First-principles data

Calculations on HfSn3Se3S5 [Cm] with LDA (remark: doubtful: it includes the strain energy of another functional's geometry) yield an E_mix (ref. Sn4Se3S5 and Hf4Se3S5, both Cm) of 40.78 meV per atom.